First-principles data

- ordered Bi<sub>2</sub>Te<sub>2.25</sub>S<sub>0.75</sub> (#6): r²SCAN+D3(BJ) mean nearest-neighbour (NN) separation for sulfur 2.697 angstrom, mean nearest-neighbour (NN) separation for tellurium 2.964 angstrom
- LiAu<sub>3</sub>Y<sub>4</sub> (#123), biaxially strained by +2.4% in the (001) plane, cell otherwise fixed: PET-OMat-S (machine-learned potential) strain energy per atom 11.50 meV atom⁻¹, mean in-plane stress σ<sub>∥</sub> (positive = tensile) 3.091 GPa
- PtNiCo<sub>4</sub>Fe<sub>2</sub>B<sub>4</sub> (#38): HSE06 electronic DOS in a window of about ±0.4 eV centered on the Fermi energy 0.207 states/eV per atom, spin polarisation of the electronic states near the Fermi level 4.44 %, largest local magnetic moment (spin contribution) 3.326 μ_B
- Os<sub>2</sub>O<sub>5</sub> (#12): PBEsol mass per unit volume 8.488 g/cm3, average nearest-neighbor distance ⟨d<sub>NN</sub>⟩ 1.894 angstrom, unit cell dimension a 9.498 angstrom, lattice parameter b 3.868 angstrom, lattice parameter c 6.076 angstrom, conventional unit cell angle β 126.2 °
- Cs<sub>2</sub>RbAs (#225): LDA calculated lowest direct band-gap energy E<sub>dir</sub> 0.896 eV
- TlKRb<sub>2</sub>Cl<sub>4</sub> (#10): HLE16 CBM effective mass 0.97 m₀
- C<sub>4</sub>BiSbO<sub>6</sub> (#8): OFR2 (remark: doubtful: it includes the strain energy of another functional's geometry) ΔE<sub>f</sub> -0.8 eV/atom
- PdNi2Ga (P4/mmm): MS-PBEl calculated band gap 0.0 eV
- MgSc2ZrN4 (I-42m): MACE-MPA-0 (machine-learned potential) cell volume per atom 15 Å³ per atom
- AlZnAsS (#160), ε<sub>biax</sub> = +3% in the (10-10) plane: HSE06 calculated band gap 1.9 eV
- AlMg<sub>2</sub>CuS<sub>4</sub> (#82): PBEsol cell volume per atom 20 Å³ per atom
- ZnLiRbO<sub>2</sub> (#156): PBEsol+D3 calculated band gap 1.8 eV